Simulation summary

HSE06 on r2SCAN geometries run on amorphous Ga-Zn oxide (Ga:Zn = 1:5), Zn atom (bonded to 4 O and 1 H; to 4 O without the defect; 2.23 Å from the defect) at interstitial H (charge -1; as H on metal; nearest metals Zn at 1.6 Å, Zn at 1.7 Å, Zn at 2.2 Å, Zn at 2.8 Å and Zn at 3.2 Å) (remark: such values missed their lab check; a learned potential made the glass; usually not the lowest form at this charge; includes a lasting rearrangement of the glass) finished: nuclear quadrupole coupling constant C_Q of ⁶⁷Zn = -26.2 MHz
LAK on r2SCAN geometries run on amorphous InGaZnO₄ quenched at 270 K/ps, Zn atom (bonded to 5 O at 1.97 to 2.26 Å), no defects, quench #8 (remark: such values missed their lab check; a learned potential made the glass) finished: nuclear quadrupole coupling constant C_Q of ⁶⁷Zn = 20.3 MHz